Mo3Ta (Immm, #71) (+2% axial strain in the [001] direction) was studied in DFT (r2SCAN), where its electronic density of states near the Fermi level (within about 0.2 eV) equals 0.450 states/eV per atom, its mean carrier speed at the Fermi energy equals 7.615 10⁵ m/s, its energy relative to the unstrained structure equals 5.434 meV/atom and its σ (uniaxial, tension positive) equals 5.253 GPa.